Within r2SCAN+U, the zinc manganese oxide ZnMn2O4 in I41/a, tetragonal is found to have a dNN(Mn–O) of 1.91 angstrom and a dNN(Zn–O) of 1.98 angstrom.